| crystal | system | method | remark | result |
|---|---|---|---|---|
| amorphous In-Ga-Zn-O (In:Ga:Zn = 1:4:1) | Ga atom (bonded to 4 O and 1 H; to 5 O without the defect; 1.82 Å from the defect) at an O vacancy holding two H (charge +2; as one H on metal and a hydroxyl; the missing O was bonded to 3 Ga and 1 Zn; nearest metals Ga at 1.8 Å, Ga at 2.0 Å, Ga at 2.4 Å, Zn at 2.7 Å and Ga at 3.5 Å) | r2SCAN meta-GGA | not checked against measurements; a learned potential made the glass; without the cell's charged background, about 0.2 eV higher per unit of positive charge; with the core hole its sign may differ | initial-state Ga 1s binding-energy shift (relative to its element's mean in the defect-free film) 0.30 eV; initial-state Ga 1s binding-energy shift (relative to the same atom without the defect) 0.71 eV |
| monoclinic HfO$_{2}$ (P21/c) with compensating vacancies on 1.56% of the O sites and 6.25 cat.% La successively filling adjacent cation planes perpendicular to the b axis of the polar phase | supercell of Hf$_{30}$La$_{2}$O$_{63}$, σ$_{ij}$ = 0 for all components | DFT-LDA | not checked against measurements | shortest edge of the pseudocubic cell 5.074 Å; middle edge of the pseudocubic cell 5.172 Å; longest edge of the pseudocubic cell 5.224 Å |